Calculated properties

Task: estimate the r2SCAN+rVV10 result for AgSn2SbTe4 (space group P2/m).
Answer: plasma frequency 2.52 eV, rms Fermi velocity 6.25 ×10⁵ m/s, resistivity times mean free path 52.8 ×10⁻¹⁶ Ω m², lowest plasma frequency 1.90 eV, highest plasma frequency 2.92 eV and resistivity times mean free path along best axis 43.3 ×10⁻¹⁶ Ω m²

Task: estimate the r2SCAN result for TiNi9Si2 (space group P4/mmm).
Answer: plasma frequency 2.13 eV, rms Fermi velocity 2.06 ×10⁵ m/s, resistivity times mean free path 26.3 ×10⁻¹⁶ Ω m², lowest plasma frequency 2.09 eV, highest plasma frequency 2.15 eV and resistivity times mean free path along best axis 26.2 ×10⁻¹⁶ Ω m²

Q: What does r2SCAN give for Ag3In (space group Pmm2)?
A: The plasma frequency is 7.72 eV, the rms Fermi velocity is 12.5 ×10⁵ m/s, the resistivity times mean free path is 10.9 ×10⁻¹⁶ Ω m², the lowest plasma frequency is 7.20 eV, the highest plasma frequency is 7.98 eV and the resistivity times mean free path along best axis is 10.3 ×10⁻¹⁶ Ω m².

Task: estimate the r2SCAN result for Zr2S3 (space group C2/m).
Answer: plasma frequency 3.86 eV, rms Fermi velocity 4.99 ×10⁵ m/s, resistivity times mean free path 17.7 ×10⁻¹⁶ Ω m², lowest plasma frequency 3.02 eV, highest plasma frequency 4.34 eV and resistivity times mean free path along best axis 14.5 ×10⁻¹⁶ Ω m²

Task: estimate the r2SCAN result for MoPd2Si3 (space group Pmc21).
Answer: plasma frequency 3.46 eV, rms Fermi velocity 5.03 ×10⁵ m/s, resistivity times mean free path 22.4 ×10⁻¹⁶ Ω m², lowest plasma frequency 2.16 eV, highest plasma frequency 3.97 eV and resistivity times mean free path along best axis 16.1 ×10⁻¹⁶ Ω m²

Q: What does r2SCAN give for VPd5Au2 (space group I4/mmm)?
A: The plasma frequency is 3.24 eV, the rms Fermi velocity is 3.37 ×10⁵ m/s, the resistivity times mean free path is 17.5 ×10⁻¹⁶ Ω m², the lowest plasma frequency is 3.11 eV, the highest plasma frequency is 3.30 eV and the resistivity times mean free path along best axis is 16.6 ×10⁻¹⁶ Ω m².

Q: What does r2SCAN give for HfCu4Ag (space group F-43m)?
A: The plasma frequency is 4.47 eV, the rms Fermi velocity is 4.26 ×10⁵ m/s and the resistivity times mean free path is 11.1 ×10⁻¹⁶ Ω m².

Task: estimate the r2SCAN+rVV10 result for Y6PtBi2 (space group P-62m).
Answer: plasma frequency 2.18 eV, rms Fermi velocity 3.01 ×10⁵ m/s, resistivity times mean free path 33.8 ×10⁻¹⁶ Ω m², lowest plasma frequency 1.36 eV, highest plasma frequency 3.25 eV and resistivity times mean free path along best axis 16.4 ×10⁻¹⁶ Ω m²